First-principles data

[transition-state theory on HSE06-D3(BJ)//r2SCAN+rVV10] non-crystalline SiO₂ with 4.1 surface OH groups per square nanometer, RuO4 adsorbed on a full inhibitor layer of HCOOH (bound by HCOOH + OH* → CHO2* + H2O; 4.1 per nm²), surface cell area 1.45 nm² (remark: not checked against measurements; one patch of a glass that a learned potential made; the slab has a lower form; with estimated vibrations): Arrhenius activation energy of molecular desorption at 250 °C = 0.58 eV, log10 of the molecular desorption rate constant in s⁻¹ at 150 °C = 8.4, log10 of the molecular desorption rate constant in s⁻¹ at 250 °C = 9.8, log10 of the molecular desorption rate constant in s⁻¹ at 350 °C = 10.7